First-principles data

At the DFT-PBE level, rubidium silver indium bromide (RbAgIn2Br8) [P-1] (under an applied pressure of 4 GPa) shows an electron effective mass of 0.35 m_e. At the PBE0@PBE level, ordered Ga0.5Al0.5N [P3m1] shows a theoretical smallest direct gap of 4.640 eV.